With HSE06 on r2SCAN geometries, we obtain for the O atom (of those within 4 Å) whose 1s level changes most at interstitial H (charge -1) in amorphous In-Ga-Zn oxide (In:Ga:Zn = 3:1:1) (remark: such values missed their lab check; a learned potential made the glass; some sites aren't minima in HSE06; some sites include a lasting rearrangement of the glass; most sites probably have a lower form) a 32-site mean of the magnitude of C_Q = eQV_zz/h for O-17 of 4.01 MHz, a min abs(C_Q) of ¹⁷O over 32 sites of 1.97 MHz, a largest absolute ¹⁷O NQCC (C_Q) of 32 oxygen sites of 5.54 MHz, a site-to-site variation in the absolute ¹⁷O quadrupole coupling constant C_Q (1σ, 32 sites) of 1.13 MHz, an average magnitude of C_Q = e²qQ/h for ¹⁷O over the 3 sites with a bonding environment of 2 In and 1 Ga of 4.90 MHz and an average magnitude of C_Q = e²qQ/h for ¹⁷O over the 4 sites with a bonding environment of 2 In and 1 Zn of 4.64 MHz.

With r²SCAN, we obtain for a hydroxyl's O at interstitial H (charge -1; with two electrons trapped on metals) in indium gallium oxide (amorphous, 1 In per 5 Ga) (remark: such values missed their lab check; a learned potential made the glass; some sites may ionize in a larger cell; some sites aren't minima in HSE06; most sites include a lasting rearrangement of the glass; most sites are probably less stable than at charge +1) an average magnitude of C_Q = e²qQ/h for ¹⁷O over the 12 sites with a bonding environment of 1 In and 1 Ga of 6.27 MHz and an average magnitude of C_Q = e²qQ/h for ¹⁷O over the 3 sites with a bonding environment of 1 In and 2 Ga of 6.34 MHz.